Task: estimate the DFT (PBEsol) result for tetragonal ordered Mg0.2Hg0.8S in I-4 (+3% strain applied along the [110] axis).
Answer: volume per atom 25.0 A^3/atom

Q: What does DFT (PBEsol) give for rhombohedral ordered AlP0.75As0.25 in R-3m?
A: The enthalpy of formation is -0.34 eV per atom.

Task: estimate the DFT (PBEsol) result for orthorhombic TaSb2VO10 in Amm2 (+2.25% biaxial strain parallel to (010), zero out-of-plane strain).
Answer: average nearest-neighbor distance ⟨dNN⟩ 1.854 Å, shortest Sb–X distance (X in the first shell) 1.903 Å and maximum distance from Sb to its first-shell neighbors 2.028 Å

Task: estimate the rev-vdW-DF2 result for rhombohedral TlSbPF in R3m (+0.75% strain applied along the [1-100] axis).
Answer: strain-induced change in total energy 0.183 meV per atom and uniaxial stress σ (positive in tension) 0.265 GPa

Q: What does DFT-LDA give for cubic barium zirconate in Pm-3m (under biaxial strain of +0.75% in the (001) plane)?
A: The theoretical density is 6.303 g cm⁻³, the average nearest-neighbor distance ⟨dNN⟩ is 2.257 Å, the shortest Zr–X distance (X in the first shell) is 2.073 Å, the maximum distance from Zr to its first-shell neighbors is 2.096 Å and the ε⊥ (normal to the (001) plane) is -0.369 %.
When unstrained BaZrO3 (cubic, Pm-3m) is measured, the density is 6.26 g/cm³ (theoretical (X-ray) density).

Q: What does MACE-MPA-0 (machine-learned potential) give for tetragonal BaCaRu2O6 in P4/mmm?
A: The elastic stiffness c44 is 50.47 GPa.

Task: estimate the r2SCAN meta-GGA result for monoclinic TaSi5Ge6 in C2 (remark: doubtful).
Answer: density of states within about 0.4 eV of the Fermi energy 0.287 states/eV per atom

Q: What does PET-OMAD-S (machine-learned potential) give for YLuO3 in P3m1 (-3% biaxial strain in the (0001) plane, other dimensions held)?
A: The strain-induced change in total energy is 21.31 meV per atom and the average in-plane stress (tensile positive) is -11.81 GPa.